With r2SCAN+rVV10, we obtain for the etch step (*N)SnF3 + H2O(g) → *NH + SnF3(OH)(g) (H2O breaking the last Sn-N back bond; once the site has reacted with 2 HF; Sn in place of the reacting Si atom; the site also has a dative bond to *NH; the site also has a dative bond to *NH2) on β-Si3N4(0001) with 6.0 NH2 and 6.0 NH per nm² (1.50 nm² cell) a length of the new N-H bond in the product of 1.02 Å.